First-principles data

amorphous ternary oxide containing gallium and zinc in a mole ratio of 1 to 1, Zn atom (bonded to 4 O; 2.80 Å from the defect) at interstitial H (charge -1; as a hydroxyl; nearest metals Ga at 2.3 Å, Zn at 2.5 Å, Zn at 2.8 Å, Zn at 2.9 Å and Zn at 3.0 Å) / HSE06 on r2SCAN geometries (remark: such values missed their lab check; a learned potential made the glass; metals trap two of the electrons, and in HSE06 such forms are almost never as stable as charge +1; includes a lasting rearrangement of the glass) / quadrupole coupling C_Q of ⁶⁷Zn 22.4 MHz
amorphous phase of In-Ga-Zn-O with 1:3:2 cation stoichiometry, Zn atom (with a share of the trapped electrons; neighbours O at 1.95, 2.08 and 2.08 Å; nearest metal Ga at 2.38 Å; 2.48 Å from the defect) at interstitial H (charge -1; as a hydroxyl; nearest metals Zn at 2.4 Å, Zn at 2.5 Å, Ga at 2.5 Å, Zn at 2.8 Å and In at 3.1 Å) / HSE06 on r2SCAN geometries (remark: such values missed their lab check; a learned potential made the glass; metals trap two of the electrons, and in HSE06 such forms are almost never as stable as charge +1; includes a lasting rearrangement of the glass) / quadrupole coupling C_Q of ⁶⁷Zn 35.9 MHz / field-gradient asymmetry η 0.13
a-InGaZnO4 (cooling rate 3 K/ps), Zn atom (neighbours O at 1.92, 2.10 and 2.11 Å; H at 1.58 Å; nearest metal Ga at 2.94 Å; 1.58 Å from the defect) at an O vacancy holding one H (charge -1; as H on metal; the missing O was bonded to 1 Ga and 3 Zn; nearest metals Zn at 2.0 Å, Ga at 2.0 Å, In at 2.1 Å, Zn at 2.8 Å and Ga at 2.9 Å) / r2SCAN (remark: such values missed their lab check; a learned potential made the glass; metals trap two of the electrons, and in HSE06 such forms are almost never as stable as charge +1) / quadrupole coupling C_Q of ⁶⁷Zn -37.6 MHz / field-gradient asymmetry η 0.87
amorphous In-Zn oxide (In:Zn = 1:5), Zn atom (bonded to 5 O; 2.77 Å from the defect) at interstitial H (charge -1; as H on metal; nearest metals Zn at 1.7 Å, Zn at 1.9 Å, In at 2.5 Å, Zn at 2.6 Å and Zn at 2.7 Å) / HSE06 on r2SCAN geometries (remark: such values missed their lab check; a learned potential made the glass; usually not the lowest form at this charge) / quadrupole coupling C_Q of ⁶⁷Zn 10.0 MHz
amorphous phase of In-Ga-Zn-O with 1:1:2 cation stoichiometry, Zn atom (with a share of the trapped electrons; neighbours O at 1.97, 2.00 and 2.01 Å; nearest metal In at 2.53 Å; 2.34 Å from the defect) at an O vacancy holding one H (charge -1; as H on metal; the missing O was bonded to 1 In, 1 Ga and 2 Zn; nearest metals Zn at 2.1 Å, In at 2.3 Å, Zn at 2.3 Å, Ga at 2.5 Å and Ga at 3.4 Å) / r2SCAN (remark: such values missed their lab check; a learned potential made the glass; metals trap two of the electrons, and in HSE06 such forms are almost never as stable as charge +1; includes a lasting rearrangement of the glass) / quadrupole coupling C_Q of ⁶⁷Zn 17.8 MHz / field-gradient asymmetry η 0.32
amorphous phase of In-Ga-Zn-O with 3:1:2 cation stoichiometry, Zn atom (bonded to 4 O at 1.90 to 2.04 Å), defect-free, melt-quenched sample 7 / HSE06 on r2SCAN geometries (remark: such values missed their lab check; a learned potential made the glass) / quadrupole coupling C_Q of ⁶⁷Zn 15.2 MHz
amorphous In-Zn oxide (In:Zn = 1:2), Zn atom (bonded to 4 O; 2.79 Å from the defect) at interstitial H (charge +1; as a hydroxyl; nearest metals Zn at 2.5 Å, Zn at 2.6 Å, In at 2.6 Å, In at 2.6 Å and Zn at 2.8 Å) / LAK on r2SCAN geometries (remark: such values missed their lab check; a learned potential made the glass) / quadrupole coupling C_Q of ⁶⁷Zn -11.5 MHz
amorphous phase of In-Ga-Zn-O with 1:1:4 cation stoichiometry, Zn atom (neighbours O at 1.92, 1.96 and 1.98 Å; H at 1.74 Å; nearest metal Zn at 2.80 Å; 1.74 Å from the defect) at an O vacancy holding one H (charge +1; as H on metal; the missing O was bonded to 4 Zn; nearest metals Zn at 2.0 Å, Zn at 2.0 Å, Zn at 2.0 Å, Zn at 3.0 Å and Zn at 3.4 Å) / HSE06 on r2SCAN geometries (remark: such values missed their lab check; a learned potential made the glass) / quadrupole coupling C_Q of ⁶⁷Zn -12.8 MHz / field-gradient asymmetry η 0.36
amorphous ternary oxide containing indium and zinc in a mole ratio of 1 to 3, Zn atom (bonded to 5 O at 1.96 to 2.45 Å), defect-free, melt-quenched sample 2 / LAK on r2SCAN geometries (remark: such values missed their lab check; a learned potential made the glass) / quadrupole coupling C_Q of ⁶⁷Zn 17.9 MHz
amorphous ternary oxide containing indium and zinc in a mole ratio of 1 to 1, Zn atom (bonded to 5 O; 3.23 Å from the defect) at interstitial H (charge -1; as H on metal; nearest metals Zn at 1.8 Å, In at 1.9 Å, Zn at 2.0 Å, Zn at 3.0 Å and In at 3.1 Å) / r2SCAN (remark: such values missed their lab check; a learned potential made the glass; it may ionize in a larger cell; usually not the lowest form at this charge) / quadrupole coupling C_Q of ⁶⁷Zn 11.4 MHz / field-gradient asymmetry η 0.26
amorphous phase of In-Ga-Zn-O with 2:1:1 cation stoichiometry, Zn atom (bonded to 4 O; 2.15 Å from the defect) at an O vacancy holding one H (charge -1; as H on metal; the missing O was bonded to 1 Ga and 2 Zn; nearest metals Zn at 1.6 Å, Ga at 1.6 Å, Zn at 2.2 Å, Zn at 2.6 Å and In at 3.3 Å) / r2SCAN (remark: such values missed their lab check; a learned potential made the glass; the structure isn't a minimum in HSE06; it may ionize in a larger cell; metals trap two of the electrons, and in HSE06 such forms are almost never as stable as charge +1) / quadrupole coupling C_Q of ⁶⁷Zn -27.5 MHz / field-gradient asymmetry η 0.46
amorphous ternary oxide containing indium and zinc in a mole ratio of 2 to 1, Zn atom (bonded to 4 O at 1.93 to 1.98 Å), defect-free, melt-quenched sample 2 / LAK on r2SCAN geometries (remark: such values missed their lab check; a learned potential made the glass) / quadrupole coupling C_Q of ⁶⁷Zn 12.3 MHz